DFT results

Q: What does DFT (r2SCAN) give for the scandium indium nitride Sc2InN (space group Cmcm)?
A: The mean Sc Bader volume is 11.7 Å³, the mean In Bader volume is 29.1 Å³ and the mean N Bader volume is 15.1 Å³.